Calculations on Nb4TiSe8 in P63/mmc (double counting: fixed, bands: r2scan, kelvin: 600) with r²SCAN+DMFT at 600 K with a fixed double counting yield a share of the density of states projected onto magnetic ions at the poorer gap edge in dynamical mean-field theory (0 if there is no gap or a wide band sets it) of 0.00 %.
With PBEsol+DMFT at 600 K with a fixed double counting, we obtain for HfTiCrMn3 in R-3m a share of the density of states projected onto magnetic ions at the poorer gap edge in dynamical mean-field theory (0 if there is no gap or a wide band sets it) of 0.00 %.
Calculations on Al6CuPd3Fe2 in P4/mmm (double counting: fixed, bands: pbesol, kelvin: 600) with PBEsol+DMFT at 600 K with a fixed double counting yield a share of the density of states projected onto magnetic ions at the poorer gap edge in dynamical mean-field theory (0 if there is no gap or a wide band sets it) of 0.00 %.
With PBEsol+DMFT at 600 K with U = 3.5 eV, we obtain for VSi17N24 in Pm (u: 3.5, double counting: following, bands: pbesol, kelvin: 600) a share of the density of states projected onto magnetic ions at the poorer gap edge in dynamical mean-field theory (0 if there is no gap or a wide band sets it) of 0.00 %.
With r²SCAN+DMFT at 600 K with a fixed double counting, we obtain for Fe3Nb2Ge in P63/mmc (double counting: fixed, bands: r2scan, kelvin: 600) a share of the density of states projected onto magnetic ions at the poorer gap edge in dynamical mean-field theory (0 if there is no gap or a wide band sets it) of 0.00 %.
With r²SCAN+DMFT at 600 K with a fixed double counting, we obtain for IrNb5Ta6 in Immm a share of the density of states projected onto magnetic ions at the poorer gap edge in dynamical mean-field theory (0 if there is no gap or a wide band sets it) of 0.00 %.
With r²SCAN+DMFT at 600 K, we obtain for Nb2VN3 in P-3m1 (double counting: following, bands: r2scan, kelvin: 600) a share of the density of states projected onto magnetic ions at the poorer gap edge in dynamical mean-field theory (0 if there is no gap or a wide band sets it) of 0.00 %.
Calculations on Al2Ru3MnZr6O2 in R-3m (double counting: fixed, bands: r2scan, kelvin: 600) with r²SCAN+DMFT at 600 K with a fixed double counting yield a share of the density of states projected onto magnetic ions at the poorer gap edge in dynamical mean-field theory (0 if there is no gap or a wide band sets it) of 0.00 %.